Within HSE06-D3//r²SCAN+rVV10, acetylacetone (enol) adsorbed on Si(111), with one F on each top Si atom (0.87 intact molecules per nm²) (remark: not checked against measurements; an idealized termination) is found to have an adsorption energy (negative if bound) of -0.31 eV.
Within rev-vdW-DF2//r²SCAN+rVV10, C2H4 adsorbed on hydroxylated β-Ga2O3(010), with 5.8 terminal OH and 5.8 bridging OH per nm² (coverage 0.73 per nm², intact) (remark: not checked against measurements) is found to have an adsorption energy (negative if bound) of -0.32 eV.